{"compound": "Mg2TiSiO6", "space_group": "Cm", "method": "rSCAN", "remark": "doubtful: it includes the strain energy of another functional's geometry", "MgSiO3–MgTiO3 mixing energy (C2/m endmembers as reference) [meV/atom]": 32.04}